Calculations on MnFeCo4Ge2 (P4/mmm) with r2SCAN yield a density of 8.86 g/cm³, an energy above competing phases of -16 meV/atom, a cohesive energy of 4.56 eV/atom and a states at Fermi level of 0.20 per eV per atom.
Calculations on CeK2O3 (C2/m, No. 12) with r2SCAN yield a density of 4.20 g/cm³, an energy above competing phases of -122 meV/atom and a cohesive energy of 5.01 eV/atom.
With r²SCAN+rVV10, we obtain for RbCdBr3 (Pnma) a density of 4.73 g/cm³, an energy above competing phases of -24 meV/atom and a cohesive energy of 2.78 eV/atom. When it is measured, the density is 4.68 g/cm³ (NH4CdCl3 type).
Calculations on As4Cu5Mg3 (P4mm, No. 99) with PBE yield a density of 5.86 g/cm³, an energy above competing phases of 21 meV/atom, a cohesive energy of 3.08 eV/atom and a states at Fermi level of 0.32 per eV per atom.
Calculations on Br6Na3Y (P-31c, No. 163) with r²SCAN+rVV10 yield a density of 3.61 g/cm³, an energy above competing phases of 16 meV/atom and a cohesive energy of 3.58 eV/atom.
With r2SCAN, we obtain for PbPd9Tl2 (I4mm, No. 107) a density of 13.09 g/cm³, an energy above competing phases of 11 meV/atom, a cohesive energy of 3.92 eV/atom and a states at Fermi level of 0.21 per eV per atom.
Calculations on As2Cs3I9 (P-3m1, No. 164) with r²SCAN+rVV10 yield a density of 4.83 g/cm³, an energy above competing phases of 8 meV/atom and a cohesive energy of 2.47 eV/atom.
With r2SCAN, we obtain for Er2Ni2Sc (C2/m, No. 12) (NSP calculation) a density of 8.10 g/cm³ and a states at Fermi level of 0.738 per eV per atom.